Calculated properties

At the r²SCAN level, Ti5In4 in I4/mmm (+4.5% shear strain between [100] and [001]) shows an electronic density of states near the Fermi level (within about 0.2 eV) of 0.645 states/eV per atom, a strain energy Es of 9.091 meV per atom and a shearing stress (τ) of 3.351 GPa.

According to DFT-LDA, La2Pt3Hg3 in Amm2 (-2.4% biaxial strain in the (001) plane, other dimensions held) has an electronic density of states near the Fermi level (within about 0.2 eV) of 0.504 states/eV per atom.

According to r²SCAN, LaMnP2 in R-3m (on the lattice of LaTiP2) has an electronic density of states near the Fermi level (within about 0.2 eV) of 0.626 states/eV per atom, a ⟨vF⟩ of 4.679 10⁵ m/s, a spin polarisation of the electronic states near the Fermi level of 63.60 % and a largest atomic spin magnetic moment of 3.759 μ_B.

At the TM level, Ti2FeIr2PdZn2 in P-4m2 (remark: doubtful: the cell isn't fully relaxed) shows an electronic density of states near the Fermi level (within about 0.2 eV) of 0.188 states/eV per atom.

According to PBEsol+U+SOC, YCu2As2 in P-3m1 has an electronic density of states near the Fermi level (within about 0.2 eV) of 0.430 states/eV per atom.

At the r²SCAN level, CoCuBi in F-43m (remark: doubtful) shows an electronic density of states near the Fermi level (within about 0.2 eV) of 1.149 states/eV per atom, a ⟨vF⟩ of 3.098 10⁵ m/s and a spin polarisation of the electronic states near the Fermi level of -65.42 %.

According to r²SCAN, Sc2CoRh3Sn2 in Fmmm (+1.5% uniaxial strain along [100]) has an electronic density of states near the Fermi level (within about 0.2 eV) of 0.525 states/eV per atom, a strain energy Es of 1.128 meV per atom and a uniaxial stress (tension positive) of 1.785 GPa.

According to r²SCAN+D3(BJ), W2As2Se in R-3m has an electronic density of states near the Fermi level (within about 0.2 eV) of 0.432 states/eV per atom.

According to v2-sregTM, Er6In2N in Fm-3m (on the lattice of La6In2N) (remark: doubtful) has an electronic density of states near the Fermi level (within about 0.2 eV) of 2.018 states/eV per atom.

According to GGA-PBEsol, Sc5Sb in Cmmm (on the lattice of Ti5Sb) has an electronic density of states near the Fermi level (within about 0.2 eV) of 1.281 states/eV per atom.

According to GGA-PBEsol, AuCo2Sn2 in Pmma has an electronic density of states near the Fermi level (within about 0.2 eV) of 0.661 states/eV per atom, a spin polarisation of the electronic states near the Fermi level of -16.50 % and a largest atomic spin magnetic moment of 0.398 μ_B.

According to r²SCAN, NbV2Si in Ama2 (-0.5% biaxial strain in the (100) plane) has an electronic density of states near the Fermi level (within about 0.2 eV) of 1.142 states/eV per atom, a strain energy Es of 0.530 meV per atom and a mean biaxial stress (tension positive) of -1.903 GPa.

At the GFN1-xTB (tight binding) level, C3Si7 in Cm (+2.4% biaxial strain in the (001) plane) shows an electronic density of states near the Fermi level (within about 0.2 eV) of 0.040 states/eV per atom, a strain energy Es of 13.03 meV per atom and a mean biaxial stress (tension positive) of 5.767 GPa.

At the r²SCAN+SOC level, WRuCu in I4mm (on the lattice of NbRuCu) shows an electronic density of states near the Fermi level (within about 0.2 eV) of 0.670 states/eV per atom, a largest atomic spin magnetic moment of 0.463 μ_B and a maximum absolute m_orb over all atomic sites of 0.035 μ_B.

According to OFR2, PbSiGe2 in Amm2 (+0.8% uniaxial strain along [100]) has an electronic density of states near the Fermi level (within about 0.2 eV) of 0.070 states/eV per atom.

At the HSE level, NbCo3NiAg in R3m (at 6 GPa) shows an electronic density of states near the Fermi level (within about 0.2 eV) of 0.553 states/eV per atom, a spin polarisation of the electronic states near the Fermi level of -54.29 % and a largest atomic spin magnetic moment of 1.986 μ_B.